Calculated properties

Q: What does HISS give for Hf2TiNi4Ge4 [Immm]?
A: The atomic volume is 14.2 Å^3/atom.

Q: What does r²SCAN give for Ag4Pt5 [I4/mmm, No. 139]?
A: The E_form is 0.00 eV per atom.